First-principles data

Crystal & Space group & Method & Bulk modulus [GPa] \\
\hline
F$_{24}$In$_{3}$Li$_{2}$NaRh$_{4}$ & No. 148 & r²SCAN & 48 \\